First-principles data

[r²SCAN with hybrid band edges] B0.9Hf0.1O1.55/GaN (remark: a learned potential made the glass): Ev(semiconductor) - Ev(insulator) = 1.943 eV
[r²SCAN with HSE06 band edges] crystalline Nb3MoC4/ZrO2 gate stack, interfacial oxygen 2 nm⁻² (remark: a learned potential made the glass; doubtful): hole barrier height = 3.067 eV
[r²SCAN with HSE06 band edges] crystalline Nb3W on amorphous ZrO2 with 2 O/nm² between them (remark: a learned potential made the glass; doubtful): hole barrier height = 4.045 eV
[r²SCAN with HSE06 band edges] BaCu on amorphous ZrO2 (remark: a learned potential made the glass; doubtful): hole barrier height = 4.344 eV
[r²SCAN+rVV10 with HSE06 band edges] Mo(100)/single-layer Bi2Se3 contact (remark: the sheet didn't stay whole; this method failed a lab check: a barrier's change between two contacts, against spectra): hole barrier height = 1.392 eV
[r²SCAN with hybrid band edges] Tm0.8Ti0.2O1.6/GaN (remark: a learned potential made the glass; 4f levels left out): Ev(semiconductor) - Ev(insulator) = 1.053 eV
[r²SCAN with HSE06 band edges] W3Mn/Al2O3 gate stack (remark: a learned potential made the glass; doubtful): hole barrier height = 4.327 eV
[r²SCAN with hybrid band edges] amorphous Dy0.7Ga0.3O1.5 on GaN (remark: a learned potential made the glass; 4f levels left out): Ev(semiconductor) - Ev(insulator) = 1.251 eV
[r²SCAN with HSE06 band edges] crystalline Lu3Mg/HfSiO4 gate stack (remark: a learned potential made the glass; doubtful): hole barrier height = 5.051 eV
[r²SCAN with HSE06 band edges] crystalline Cr/ZrO2 gate stack, interfacial oxygen 4.5 nm⁻² (remark: a learned potential made the glass; doubtful): hole barrier height = 3.748 eV
[r²SCAN with HSE06 band edges] largely disordered Sc3Nb/ZrO2 gate stack, interfacial oxygen 7 nm⁻² (remark: a learned potential made the glass; doubtful): hole barrier height = 4.434 eV
[r²SCAN with HSE06 band edges] crystalline WN on amorphous HfO2 with 2 O/nm² between them (remark: a learned potential made the glass; doubtful): hole barrier height = 3.782 eV
[r²SCAN with HSE06 band edges] largely disordered Cu3Sr/HfSiO4 gate stack, interfacial oxygen 7 nm⁻² (remark: a learned potential made the glass; doubtful): hole barrier height = 4.916 eV
[r²SCAN with HSE06 band edges] CrTi/HfO2 gate stack (remark: a learned potential made the glass; doubtful): hole barrier height = 4.251 eV
[r²SCAN with HSE06 band edges] crystalline Nb3W/HfSiO4 gate stack, interfacial oxygen 2 nm⁻² (remark: a learned potential made the glass; doubtful): hole barrier height = 4.382 eV
[r²SCAN with HSE06 band edges] W3Tc on amorphous Al2O3 (remark: a learned potential made the glass; doubtful): hole barrier height = 4.322 eV
[r²SCAN with dielectric-dependent hybrid r²SCAN band edges] SiO2/4H-SiC(0001) (remark: a learned potential made the glass; this method missed its lab check): Ev(semiconductor) - Ev(insulator) = 3.69 eV, internal photoemission threshold = 5.97 eV; vs measured: the interface of SiO2 with SiC (4H): valence band offset = 2.9 eV (SiC's edge is the higher, (0001) face, internal photoemission)
[r²SCAN with HSE06 band edges] crystalline TiVN2/Al2O3 gate stack, interfacial oxygen 4.5 nm⁻² (remark: a learned potential made the glass; doubtful): hole barrier height = 2.889 eV
[r²SCAN with HSE06 band edges] largely disordered LuZn on amorphous Al2O3 (remark: a learned potential made the glass; doubtful): hole barrier height = 5.018 eV
[r²SCAN with hybrid band edges] Si0.8Mg0.2O1.8/4H-SiC (remark: a learned potential made the glass): Ev(semiconductor) - Ev(insulator) = 2.867 eV
[r²SCAN with HSE06 band edges] W3Bi/HfO2 gate stack (remark: a learned potential made the glass; doubtful): hole barrier height = 3.664 eV
[r²SCAN with hybrid band edges] Si0.7Ti0.3O1.22N0.52/GaN (remark: a learned potential made the glass): Ev(semiconductor) - Ev(insulator) = 0.052 eV
[r²SCAN with HSE06 band edges] largely disordered RuSr/ZrO2 gate stack, interfacial oxygen 2 nm⁻² (remark: a learned potential made the glass; doubtful): hole barrier height = 4.40 eV
[r²SCAN with HSE06 band edges] Pt3Sb/SiO2 gate stack (remark: a learned potential made the glass; doubtful): hole barrier height = 4.478 eV